compound & system & functional & remark & result \\
\hline
amorphous In-Ga-Zn oxide (In:Ga:Zn = 3:1:1) & O atom (bonded to 2 In and 1 Zn; 3.01 Å from the defect) at an O vacancy (charge +2; the missing O was bonded to 3 In; nearest metals In at 2.4 Å, In at 2.5 Å, In at 3.0 Å, Zn at 3.1 Å and In at 3.2 Å) & r2SCAN & such values missed their lab check; a learned potential made the glass & ¹⁷O NMR quadrupolar coupling parameter C_Q 5.91 MHz; asymmetry parameter η of the electric field gradient tensor 0.09 \\
CH₃CH₂CH₂C* dissociation to CH₃CH₂CHC* + H* on the CoSi₂(110) surface exposing both Co and Si & - & RPBE//rev-vdW-DF2 & not checked against measurements & reaction energy with each species adsorbed separately 0.36 eV \\
clean Ag(111) & ordered monolayer of the sulfonic acid C18H38O3S (R-SO3H → RSO3* + ½ H2, R = octadecyl) & BEEF-vdW on rev-vdW-DF2 geometries & not checked against measurements; a small difference, which magnifies errors & ΔE per added molecule (3.47 → 3.97 molecules/nm², ΔE < 0 favorable) 0.4 eV; ΔE per added molecule (3.97 → 4.63 molecules/nm², ΔE < 0 favorable) -2.0 eV \\
a single Ti adatom at an A step (with a square microfacet) of Zr(0001) & - & RPBE & the same calculation in r2SCAN+rVV10 missed its lab check on barriers; the program warned about an electronic state; functionals disagree on its spin; the slab's magnetism may be an artefact & activation energy for adatom hopping along the foot of the step 0.385 eV \\